Calculated properties

1. Pb₂ClF₅ in I4mm: PET-MAD-S 1.6 (machine-learned potential) volume 24.7 Å³/atom
2. Li₄Au in I4/m: r2SCAN+SOC volume 15.8 Å³/atom
3. TiRb₂BrCl₅ in I4mm: r2SCAN volume 28.6 Å³/atom
4. YTiCu6 in Pmm2: HSE12s volume 14.9 Å³/atom